DFT results

Crystal & Case & Functional & Remark & Breaking Ru-C bond distance at the TS [angstrom] & C-O separation at the saddle point for the nascent bond [angstrom] & TS imaginary mode frequency with a frozen slab (absolute value) [cm⁻¹] & net Bader charge of the adsorbate at the transition state [e] & ZPE correction to the forward barrier [eV] \\
\hline
reaction Ru(cymene)(chd)* + O* → Ru(cymene)* + cyclo[CH(O)CH2CH2CHCHCH]* on Ru(10-15) precovered with 5.9 O per nm² & 1.69 nm² cell, chd: 1,3-cyclohexadiene, cymene: p-cymene & rev-vdW-DF2 & the barrier may be far too high, as the path may not begin at the reactant's lowest pose; the layer rearranges into a higher form than its reference, and a lower one may exist; the search may have missed a lower arrangement of the layer; a lower path, on which other bonds change too, may exist; an earlier saddle may be higher & 2.74 & 1.99 & 425 & -0.48 & -0.01 \\